Computed values

[r2SCAN+rVV10] an O vacancy near the interface of SiO2 on the polar faces of 4H-SiC, 3.5 Å into the amorphous SiO2 from interface 1, the Si face, (0001), of 4H-SiC against SiO2, total charge 0, reaction: Si-Si + HF → Si-F + H-Si (remark: one path at one site in one model; only one step of a longer route, starting from an intermediate; not checked against measurements): forward barrier = 0.71 eV, reverse barrier = 3.23 eV, reaction energy (final less initial state) = -2.52 eV
[HSE06 on r2SCAN geometries] amorphous multicomponent oxide with In, Ga and Zn cations in a mole ratio of 2:1:3, O atom (bonded to 4 In; 3.09 Å from the defect) at an O vacancy (charge 0; the missing O was bonded to 3 In and 1 Zn; nearest metals In at 1.7 Å, Zn at 1.9 Å, In at 2.5 Å, In at 2.6 Å and In at 3.2 Å) (remark: such values missed their lab check; a learned potential made the glass; includes a lasting rearrangement of the glass): quadrupole coupling C_Q of ¹⁷O = -1.45 MHz
[r2SCAN+rVV10] clean (001) surface of silicon with 2×1 periodicity, reaction H2S(g) → SH* + H* (dissociative adsorption) at facing atoms of two dimer rows (bare Si and bare Si), 2.36 nm² simulation cell: S-Si distance at the transition state (a bond that the reaction forms) = 2.33 Å, H-Si distance at the transition state (a bond that the reaction forms) = 2.02 Å, S-H distance at the transition state (a bond that the reaction breaks) = 1.59 Å, lower bound on the transition state's imaginary frequency = 685 cm-1
[r2SCAN ΔSCF on r2SCAN+rVV10 geometries] zinc-blende ZnS(110) with 1 H2S per top Zn (⅓ dissociated into SH and H), Si atom (in C5H16NSi, which has no bond to the surface; bonded to 3 C and N) of reacted SiMe3(NMe2) (turned into C5H16NSi (with H from the slab, with no bond to the surface)), adsorbed at an areal density of 0.82/nm² (remark: not checked against measurements; the surface is metastable, as it has a lower form; other products may be lower): core-level Si 2p3/2 binding-energy shift (relative to Si bonded to N and 3 C in gaseous SiMe3(NMe2)) = 1.30 eV, initial-state part of the Si 2p3/2 shift (relative to Si bonded to N and 3 C in gaseous SiMe3(NMe2)) = 2.27 eV, final-state (screening) part of the Si 2p3/2 shift (relative to Si bonded to N and 3 C in gaseous SiMe3(NMe2)) = -0.97 eV
[ωB97M-V/SMD//B3LYP-D4] first saddle point on the reaction path for Al–As bond rupture by HCl in water-solvated AlCl2(H2O)-AsH2 (cluster model for AlAs), 3 further explicit waters, etchant at 1 mol/L, its parts already together, a path on which the metal first binds the new group; at this point: H transfer: Al-As Wiberg bond order (bond to the leaving group) = 0.75, intrinsic atomic orbital charge on the central Al = 1.05 e, intrinsic atomic orbital charge on the leaving As = 0.00 e
[r2SCAN ΔSCF on r2SCAN+rVV10 geometries] clean (-111)-oriented monoclinic HfO2 surface, N atom (bonded to 2 C and Zr) of intact adsorbed ZrCp(NMe2)3, adsorbed at an areal density of 0.76/nm² (remark: its lab check passed, but had no case like this): core-level N 1s binding energy (from the vacuum level of the adsorbate-free surface, calibrated to one measured line) = 402.49 eV
[HSE06 on r2SCAN geometries] amorphous In-Zn oxide (In:Zn = 1:2), O atom (bonded to 1 In and 2 Zn; to 2 In and 2 Zn without the defect; 3.81 Å from the defect) at an O vacancy holding one H (charge +1; as H on metal; the missing O was bonded to 2 In and 1 Zn; nearest metals Zn at 1.8 Å, In at 2.0 Å, In at 2.3 Å, In at 3.2 Å and Zn at 3.5 Å) (remark: such values missed their lab check; a learned potential made the glass): quadrupole coupling C_Q of ¹⁷O = 3.58 MHz
[transition-state theory on PBEsol] a single Ag adatom on Rh(111) under 1.5% of biaxial compression (remark: not checked against measurements; only a scale, as the barrier is under 3 kT): rate per path of hopping in the easiest direction (100 °C) = 9.1e+10 s⁻¹, rate per path of hopping in the easiest direction (250 °C) = 1.9e+11 s⁻¹, rate per path of hopping in the easiest direction (400 °C) = 3e+11 s⁻¹
[RPBE//rev-vdW-DF2] adsorbate cyclo[CH2CH2CH2CH2CH] on a RuAl(110) slab with Al and Ru both in the terminating layer (remark: the same calculation in rev-vdW-DF2 missed its lab check): formation energy (against CH4(g) and H2(g)) = 4.96 eV
[LAK on r2SCAN geometries] amorphous multicomponent oxide with In, Ga and Zn cations in a mole ratio of 5:1:6, hydroxyl's H at an O vacancy holding two H (charge +2) (remark: such values missed their lab check, which had only other elements; a learned potential made the glass; some sites include a lasting rearrangement of the glass): size of the quadrupole coupling C_Q of ²H (mean over 7 sites) = 0.198 MHz, size of the quadrupole coupling C_Q of ²H (lowest of 7 sites) = 0.106 MHz, size of the quadrupole coupling C_Q of ²H (highest of 7 sites) = 0.283 MHz, scatter (1σ) of the size of the quadrupole coupling C_Q of ²H (over 7 sites) = 0.066 MHz
[r2SCAN+rVV10//rev-vdW-DF2] reaction Ti(N(CH3)2)3(Cp)* → Ti(N(CH3)2)2(Cp)* + N(CH3)2* on Si-terminated C54-TiSi2(111) precovered with 4.4 I per nm², periodic surface cell of 1.82 square nanometres (remark: the same calculation in rev-vdW-DF2 missed its lab check on clean surfaces' barriers; the layer rearranges into a higher form than its reference, and a lower one may exist): activation barrier from the adsorbed reactant = 1.04 eV, energy of the transition state relative to the gas-phase reactant = 0.45 eV
[r2SCAN+rVV10 on rev-vdW-DF2 geometries] bare (110)-oriented copper surface, ordered monolayer of the phosphonic acid C12H27O3P (R-PO(OH)2 → RPO3H* + ½ H2, R = dodecyl), coverage 3.19 molecules nm⁻², 2 per surface cell (remark: not checked against measurements): work function of the uncoated surface = 4.56 eV